Computed values

r²SCAN gives Sc3HgN (Pm-3m) (partner: Ag(001)) a W_adh with Ag(001) (DFT, r²SCAN) of 1.72 J/m2.